Computed values

## NbO₆Pb₂Zr [No. 99]
r2SCAN results
ρ_calc: 8.109 g/cm³
average nearest-neighbor distance: 2.089 Å
cell length a: 5.803 Å
unit cell dimension c: 4.223 Å
d_min(Pb–any atom): 2.546 Å

## FeNbS₂Te₂ [No. 187]
SCAN results
density of states within about 0.2 eV of the Fermi energy: 0.623 states/eV per atom
spin polarisation in the vicinity of the Fermi level: -14.13 %
highest spin magnetic moment among all atomic sites: 2.438 μB

## θ-Al2O3 [C2/m], +0.8% uniaxial strain along [010]
GLLB-SC results
computed Eg (direct): 8.418 eV
experiment: unstrained Al2O3 (α, R-3c): band gap = 8.8 eV (direct)

## ordered InP₀.₂₅As₀.₂₅Sb₀.₅ [No. 156]
PBE results
C44: 18.10 GPa
Voigt-Reuss-Hill Poisson ratio ν_VRH: 0.291
calculated Vickers hardness (empirical relation): 3.146 GPa
polycrystalline longitudinal sound velocity: 3.698 km s⁻¹
shear sound speed (polycrystalline): 2.007 km s⁻¹
Debye characteristic temperature from elastic data: 209.0 K

## N₂ScY [No. 123]
PBE results
cell length a: 3.348 Å
unit cell dimension c: 4.720 Å
ρ_calc: 5.082 g/cm³
average nearest-neighbor distance: 2.360 Å
min. Sc–1NN distance: 2.360 Å
d_max from Sc to its first coordination shell: 2.367 Å

## O₆PbSrTi₂ [No. 123], +2.25% (001) biaxial strain
PBE results
computed Eg (direct): 1.896 eV

## CaSnHf2O6 [P4/mmm], on the lattice of PbSnHf2O6
r2SCAN results
computed Eg (direct): 3.230 eV

## MoRu₂Si₆ [No. 71]
PBEsol results
density of states within about 0.2 eV of the Fermi energy: 0.263 states/eV per atom

## MnFe2Pd4Ni5 [Pmm2]
PW91 results
density of states within about 0.4 eV of the Fermi energy: 0.814 states/eV per atom
spin polarisation in the vicinity of the Fermi level: -43.54 %
highest spin magnetic moment among all atomic sites: 3.507 μB

## BeO₄Zn₃ [No. 8]
PBE results
mean atomic volume: 10.9 Å3/atom

## FPb₂Sb [No. 123]
SevenNet-0 (machine-learned potential) results
mean atomic volume: 28.4 Å3/atom

## Al₂LaLuO₆ [No. 51], Pmma site ordering, fraction of unlike pairs = 67%
PBE results
E − E(Imm2 ordering): 12.05 meV/atom

## SnHfO3 [R-3], +3% biaxial strain in the (0001) plane
HSE06 results
computed Eg (direct): 4.211 eV

## ZrSnSe2Te2, sheet
PBE results
remark: doubtful
vacuum work function: 5.16 eV

## AlLaSe₃ [No. 119]
PBE results
mean atomic volume: 30.2 Å3/atom

## ordered Zn₂Ge₀.₅Si₀.₅O₄ [No. 156]
PBEsol results
cell length a: 5.986 Å
unit cell dimension c: 4.935 Å
ρ_calc: 5.316 g/cm³
average nearest-neighbor distance: 1.816 Å

## Fe7Co4Pt3 [P4/mmm], on the lattice of Fe7Co4Mn3
PBE results
computed E_gap: 0.00 eV

## BaHf2O5 [C2/m]
PBE results
computed E_gap: 3.63 eV

## tetragonal Cl₆K₂Sn
PBE results
CBM effective mass: 0.70 m_0

## ordered Hf₀.₂₅Ti₀.₇₅O₂ [No. 65]
r2SCAN results
computed E_gap: 2.35 eV

## ordered Li₂AuSi₀.₅Sn₀.₅ [No. 160]
MACE-MPA-0 (machine-learned potential) results
remark: without LO-TO splitting
highest phonon wavenumber at q = 0 (without LO–TO splitting): 367 1/cm

## Al₃HfNi₃Zr₂ [No. 38]
PBE results
density of states within about 0.2 eV of the Fermi energy: 0.506 states/eV per atom

## cubic BiFeO₃
PBEsol results
ρ_calc: 9.500 g/cm³
average nearest-neighbor distance: 2.055 Å
cell length a: 3.796 Å
d_min(Bi–any atom): 2.684 Å
experiment: BiFeO3 (R3c): density = 8.37 g/cm³

## LaMn₂NaO₆ [No. 123], under uniaxial strain of +1.6% in the [110] direction
PBEsol results
remark: not the ground state
total magnetic moment per atom: 0.60 μ_B/atom